Calculated properties

At the r2SCAN level, the Y3Ru2Au (110) surface in P4/mmm (d_slab = 12.0 Å) shows a mean distance to the nearest neighbour of 2.889 Å, a distance between the film's outermost nuclei of 9.828 Å and a shortest distance between two atoms of 2.742 Å.

At the r2SCAN level, the Co8Pt3 (100) surface in C2/m (d_slab = 7.8 Å) shows a mean distance to the nearest neighbour of 2.450 Å, a distance between the film's outermost nuclei of 7.206 Å and a shortest distance between two atoms of 2.347 Å.

At the r2SCAN level, the (100) surface of Ta2Ni3 in P4/nmm (7.8 Å film) shows a mean distance to the nearest neighbour of 2.494 Å, a distance between the film's outermost nuclei of 6.135 Å and a shortest distance between two atoms of 2.454 Å.

At the r2SCAN level, the (100) surface of BaMnPF in P4/nmm (7.9 Å film) shows a mean distance to the nearest neighbour of 2.458 Å, a distance between the film's outermost nuclei of 6.482 Å and a shortest distance between two atoms of 2.302 Å.

According to HSE06, the ScSeS (001) surface in C2/m (d_slab = 15.1 Å) has a mean distance to the nearest neighbour of 2.459 Å, a distance between the film's outermost nuclei of 13.13 Å and a shortest distance between two atoms of 2.356 Å.

According to PBEsol, the (10-10) surface of InTeS2 in R-3m (5.4 Å film) has a mean distance to the nearest neighbour of 2.487 Å, a distance between the film's outermost nuclei of 5.343 Å and a shortest distance between two atoms of 2.349 Å.

According to PBEsol, the Sb2Te3 (100) surface in Fdd2 (d_slab = 9.9 Å) has a mean distance to the nearest neighbour of 2.844 Å, a distance between the film's outermost nuclei of 9.271 Å and a shortest distance between two atoms of 2.772 Å.

According to r2SCAN, the Sr2CuGe2 (001) surface in C2/m (d_slab = 9.9 Å) has a mean distance to the nearest neighbour of 2.709 Å, a distance between the film's outermost nuclei of 8.336 Å and a shortest distance between two atoms of 2.352 Å.